First-principles data

With r²SCAN+rVV10, we obtain for Ta2MoSe6 [No. 12] a CIELAB lightness L* of 68, an a* coordinate in CIELAB color space of -4, a CIE b* of 3 and a metric chroma C*_ab of 5.